Calculations on the point defect $\mathrm{Pb_{Y}}$ in rhombohedral YOF [R$\bar{3}$m] with r²SCAN with HSE06 band edges + a polaron self-interaction correction (remark: spin-orbit coupling matters here, and is left out; may be too deep; a charge may not be stable; the host's gap may be too narrow; this method missed its lab check) yield a transition level above valence band (0/-1) of 2.48 eV and a transition level below conduction band (0/-1) of 4.16 eV.
Calculations on the point defect $\mathrm{V_{Ti}}$ in anatase (TiO$_{2}$) (net spin 1 μB at charge -1 and 0 μB at charge -2, in a metastable form at charge -2) with hybrid DFT (HSE06) (remark: one charge is never the lowest (negative U)) yield a transition level above valence band (-1/-2) of 2.34 eV and a transition level below conduction band (-1/-2) of 1.34 eV.
With DD-r²SCAN, we obtain for $\mathrm{P_{Si}}$-$\mathrm{Y_{Hf}}$ in zircon-type HfSiO$_{4}$ (in its lowest form at each charge) (remark: not checked against measurements) a transition level above valence band (+1/0) of 0.73 eV, a pressure coefficient of the transition level's height above the valence band (+1/0) of -9 meV/GPa and a pressure coefficient of the transition level's depth below the conduction band (+1/0) of 34 meV/GPa.
With DD-RSH-CAM, we obtain for the point defect $\mathrm{Pb_{Ga}}$ in monoclinic ordered Ga$_{0.125}$Al$_{0.875}$N [Cm] (an ordered alloy) (remark: spin-orbit coupling matters here, and is left out; a charge may not be stable; this method missed its lab check) a transition level above valence band (+1/0) of 4.12 eV, a transition level below conduction band (+1/0) of 1.87 eV, a transition level above valence band (0/-1) of 4.30 eV and a transition level below conduction band (0/-1) of 1.69 eV.
With G0W0 from r²SCAN + r²SCAN+rVV10 relaxation energies, we obtain for the point defect $\mathrm{Pb_{Mg}}$ in cubic ordered Mg$_{0.75}$Cd$_{0.25}$Te [P$\bar{4}$3m] (an ordered alloy) (remark: spin-orbit coupling matters here, and is left out; a charge may not be stable; the host's gap may be too narrow; not converged with the cell's size; not checked against measurements) a transition level above valence band (+2/+1) of 0.50 eV.
With hybrid DFT (HSE06), we obtain for $\mathrm{C_{O}}$-$\mathrm{N_{O}}$ in orthorhombic HfO$_{2}$ [Pca2$_{1}$] (in its lowest form at each charge) (remark: not checked against measurements) a transition level above valence band (+1/0) of 3.51 eV, a pressure coefficient of the transition level's height above the valence band (+1/0) of -13 meV/GPa and a pressure coefficient of the transition level's depth below the conduction band (+1/0) of 22 meV/GPa.
With DD-r²SCAN, we obtain for the point defect $\mathrm{Ti_{Zn}}$ in zinc-blende ZnS (net spin 1 μB at charge +1 and 2 μB at charge 0) a transition level above valence band (+1/0) of 2.00 eV and a transition level below conduction band (+1/0) of 1.94 eV.
With hybrid DFT (HSE06), we obtain for a vanadium dopant on a Cu site in cubic Cu$_{2}$O [Pn$\bar{3}$m] (remark: spin-orbit coupling matters here, and is left out; less sure for a partly filled d or f shell; this method missed its lab check) a transition level above valence band (+1/0) of 1.09 eV and a transition level below conduction band (+1/0) of 0.95 eV.
With r²SCAN with HSE06 band edges, we obtain for interstitial Ta in wurtzite BeO [P63mc] (remark: a lower state may be missing; spin-orbit coupling matters here, and is left out; less sure for a partly filled d or f shell; an unsure finite-size correction; the host's gap may be too narrow; the guest may have taken a host atom's site) a transition level above valence band (+5/+4) of 2.34 eV, a transition level below conduction band (+5/+4) of 7.23 eV, a transition level above valence band (+4/+3) of 2.90 eV and a transition level below conduction band (+4/+3) of 6.66 eV.
Calculations on the point defect $\mathrm{Ta_{Cd}}$ in CdTe with G0W0 from r²SCAN + r²SCAN+rVV10 relaxation energies (remark: spin-orbit coupling matters here, and is left out; less sure for a partly filled d or f shell; a charge may not be stable; not converged with the cell's size; not checked against measurements) yield a transition level above valence band (+3/+2) of 0.46 eV.
With DD-RSH-CAM + a hydrogenic model with r²SCAN's band mass, we obtain for the point defect $\mathrm{Ba_{Bi}}$ in paraguanajuatite (Bi$_{2}$Se$_{3}$) (remark: spin-orbit coupling matters here, and is left out; this method missed its lab check) a transition level above valence band (0/-1) of 0.00 eV and a transition level below conduction band (0/-1) of 0.75 eV.
With G0W0 from r²SCAN + r²SCAN+rVV10 relaxation energies, we obtain for the point defect $\mathrm{Co_{i}}$ in alpha-As$_{2}$Te$_{3}$ (remark: a lower state may be missing; spin-orbit coupling matters here, and is left out; less sure for a partly filled d or f shell; not converged with the cell's size; not checked against measurements) a transition level above valence band (0/-1) of 0.51 eV.
With DD-RSH-CAM, we obtain for the point defect $\mathrm{K_{Al}}$ in cubic ordered Ga$_{0.25}$Al$_{0.75}$P [P$\bar{4}$3m] (an ordered alloy) a transition level above valence band (+1/0) of 0.61 eV, a transition level below conduction band (+1/0) of 1.85 eV, a transition level above valence band (0/-1) of 1.18 eV, a transition level below conduction band (0/-1) of 1.29 eV, a transition level above valence band (-1/-2) of 1.59 eV and a transition level below conduction band (-1/-2) of 0.87 eV.
Calculations on the point defect $\mathrm{Co_{i}}$ in orthorhombic Si$_{2}$CN$_{4}$ [Aea2] with hybrid DFT (HSE06) (remark: a lower state may be missing; less sure for a partly filled d or f shell; the carriers may be the host's own; a charge may not be stable; the host's gap may be too narrow; this method missed its lab check) yield a transition level above valence band (-2/-3) of 5.47 eV and a transition level below conduction band (-2/-3) of 0.31 eV.
Calculations on the point defect $\mathrm{Pd_{i}}$ in ferroelectric LiTaO$_{3}$ with G0W0 from r²SCAN + r²SCAN relaxation energies (remark: a lower state may be missing; less sure for a partly filled d or f shell; an unsure finite-size correction; a charge may not be stable; the host's gap is unsure; the guest may have taken a host atom's site; not converged with the cell's size; not checked against measurements) yield a transition level above valence band (+4/+3) of 2.38 eV.
Calculations on the point defect $\mathrm{Mg_{Sb}}$ in monoclinic BiSbTe$_{3}$ [P2/m] (an ordered alloy) with DD-RSH-CAM + a hydrogenic model with r²SCAN's band mass (remark: an unsure finite-size correction; spin-orbit coupling matters here, and is left out; this method missed its lab check) yield a transition level above valence band (0/-1) of 0.00 eV and a transition level below conduction band (0/-1) of 0.47 eV.